{"compound": "SrInGa", "space_group": "P3m1", "method": "BEEF-vdW", "average DOS within approximately ±0.2 eV of the Fermi level [states/eV per atom]": 0.592, "average Fermi velocity [10⁵ m/s]": 4.909}
{"compound": "Ba2LaTaSe6", "space_group": "R-3", "method": "r²SCAN+D3(BJ)-ATM", "ΔH_f [eV per atom]": -1.80}
{"compound": "CsNdS2", "space_group": "P63/mmc", "system": "+3% biaxial strain in the (0001) plane, other dimensions held", "method": "CHGNet 0.3.0 (machine-learned potential)", "strain-induced change in total energy [meV atom⁻¹]": 12.16, "mean biaxial stress (tension positive) [GPa]": 1.980}
{"compound": "Rb2YSbTe4", "space_group": "P2/m", "system": "on the lattice of K2YSbTe4", "method": "DFT (r2SCAN)", "frequency of the lowest Γ-point optical mode (negative values denote imaginary frequencies) [1/cm]": 41.32, "direction-averaged optical dielectric constant": 8.267, "n_∞ (orientational average)": 2.875}
{"compound": "monoclinic HfSn2O6", "space_group": "#8", "method": "DFT (r2SCAN)", "theoretical density [g cm⁻³]": 7.243, "mean distance to the closest neighbouring atom [angstrom]": 2.054, "unit cell dimension a [angstrom]": 14.97, "lattice constant b [angstrom]": 3.205, "lattice parameter c [angstrom]": 4.900, "angle β between the conventional lattice vectors a and c [°]": 93.09}
{"compound": "SrCoRuGe2", "space_group": "I-4m2", "method": "GAM", "ΔH_f [eV per atom]": -0.12}
{"compound": "tetragonal Y3Zn2Ga", "space_group": "#123", "method": "DFT-PBEsol", "compression modulus [GPa]": 69}
{"compound": "alpha-O", "system": "pressurized to 4.5 GPa", "method": "DFT (r2SCAN)", "max. atomic spin moment m_s [μB]": 0.830}